1. elementary step AlH(CH3)I* + * → Al(CH3)I* + H* on Al3Ti(110) with Al termination: rev-vdW-DF2 (remark: this method puts whole depositions too far uphill) reaction energy for separately adsorbed reactants and products -0.01 eV
2. dimerized Ge(100)-(2×1) surface saturated with one H atom per dimer atom, reaction SiH4 → SiH3* + H*, A = 1.28 nm² per cell: rev-vdW-DF2//r2SCAN+rVV10 (remark: not checked against measurements) reaction energy to the adsorbed products, relative to the separated reactants -0.09 eV
3. elementary step Ta((CH3)3CNH2)(NH)* → Ta(NH)* + (CH3)3CNH2* over ε-TaN(10-11) with N termination: optB88-vdW//rev-vdW-DF2 (remark: this method puts whole depositions too far uphill) reaction energy for separately adsorbed reactants and products -0.26 eV
4. reaction W((CH3)3CN)2(N(CH3)2)2* → W((CH3)3CN)2(N(CH3)2)* + N(CH3)2* on Si-terminated tetragonal WSi2(112): RPBE//rev-vdW-DF2 (remark: this method puts whole depositions too far uphill) reaction energy for separately adsorbed reactants and products -1.41 eV